According to PBEsol, the band of the bend of OH bonded to Si (mixed with the Si-O stretch of OH bonded to Si; motion of the slab's own bonds; 3 modes per cell) at the reacting site before the step O-H* + Hf(OMe)4 → O-Hf(OMe)3* + MeOH on hydroxylated (101) face of α-cristobalite SiO2 with 4.9 OH nm⁻² present as single silanols (lateral cell size 1.6 nm²) (remark: not checked against measurements) has an infrared intensity per cell for polarization perpendicular to the surface of 44 km/mol.